Calculated properties

| Compound | Space group | Theory | Shear modulus [GPa] | Young's modulus [GPa] | Poisson ratio | Density [g/cm³] | Hydrostatic bulk modulus [GPa] | Universal anisotropy index | experiment |
|---|---|---|---|---|---|---|---|---|---|
| YPdAgIn | F-43m | r2SCAN | 24.3 | 67.3 | 0.39 | 8.62 | 98.1 | 0.24 | - |
| MnIn2SnO6 | R3 | r²SCAN+U | 64.6 | 172 | 0.33 | 6.69 | 165 | 0.21 | - |
| Sr3Ti2VO9 | C2/m | r²SCAN+U | 117 | 289 | 0.24 | 5.18 | 182 | 0.01 | - |
| beta-sodium ferrite | - | r²SCAN+U | 28.7 | 76.6 | 0.33 | 3.39 | 75.6 | 0.39 | density 3.36 g/cm³ (β, orthorhombic, calculated from X-ray cell) |
| ordered IrSn0.5Ge0.5 | Pmmn | r2SCAN | 64.8 | 174 | 0.34 | 13.6 | 181 | 1.6 | - |
| La2CuN2 | I4/mmm | r2SCAN | 60.2 | 153 | 0.27 | 7.06 | 111 | 0.29 | - |
| ScTaIr2 | P4/mmm | r2SCAN | 84.2 | 223 | 0.32 | 15.6 | 207 | 0.06 | - |
| Y3Rh7As4 | C2/m | r2SCAN | 73.3 | 191 | 0.30 | 9.08 | 163 | 0.18 | - |
| Ca5GaAl4Si5 | P-6m2 | r2SCAN | 41.5 | 101 | 0.21 | 2.60 | 52.7 | 0.51 | - |
| MoPd7 | I4/mmm | r2SCAN | 76.8 | 204 | 0.33 | 11.7 | 199 | 0.51 | - |
| YSc3Rh | Pmmn | r2SCAN | 22.1 | 59.1 | 0.34 | 4.62 | 60.9 | 0.80 | - |
| Y10Al3Sb3 | P-62m | r2SCAN | 45.5 | 110 | 0.21 | 5.01 | 62.8 | 0.06 | - |
| Ti3NbCo2 | P4/mmm | r2SCAN | 66.1 | 173 | 0.31 | 6.64 | 152 | 0.37 | - |
| Ta2Nb4Mo | P-1 | r2SCAN | 38.7 | 109 | 0.41 | 11.2 | 193 | 1.1 | - |
| Cd5(AsO4)3Cl | P63/m | r2SCAN | 31.4 | 84.7 | 0.35 | 5.84 | 92.6 | 0.24 | - |
| TiFeIr6 | P4/mmm | r2SCAN | 174 | 440 | 0.27 | 18.6 | 315 | 0.64 | - |
| TaW | Cmme | r2SCAN | 96.5 | 257 | 0.33 | 18 | 253 | 0.18 | - |
| HoBi2O4Cl | P4/mmm | r2SCAN | 42.1 | 107 | 0.27 | 8.53 | 70.5 | 1.9 | - |
| Mn4OF8 | Cc | r²SCAN+U | 17.7 | 45.0 | 0.27 | 3.62 | 29.9 | 1.4 | - |
| Ti5SnSi2 | I4/mcm | r2SCAN | 73.9 | 185 | 0.25 | 5.17 | 123 | 0.29 | - |
| Hf3Ru4In | R-3m | r2SCAN | 97.5 | 252 | 0.29 | 13.1 | 205 | 0.06 | - |
| BaMn3Ti18O38 | P-1 | r²SCAN+U | 84.1 | 218 | 0.30 | 4.46 | 177 | 0.11 | - |
| Y2Ni3CuSi4 | P-4m2 | r2SCAN | 78.4 | 199 | 0.27 | 5.92 | 144 | 0.31 | - |
| CaCu3Ga2Sb2O12 | Pn-3 | r2SCAN | 106 | 273 | 0.28 | 6.45 | 208 | 0.01 | - |